DFT results

Crystal	Symmetry	Case	Functional	Remark	a_iso(⁷³Ge) [MHz]	b(⁷³Ge) (hyperfine tensor with A∥ = a + 2b) [MHz]
diamond-cubic Ge	Fd-3m	manganese interstitial defect, at the measured lattice, charge +2, spin 5/2, about Td symmetry, nucleus: Ge with 4 Ge at 2.45 to 2.53 Å and 1 Mn at 2.88 Å, 2.88 Å from the atom with the most spin, mean of 6 alike	DD-PBE0 on HSE06 geometries	the isotropic part lacks core polarization	-2.37	-0.50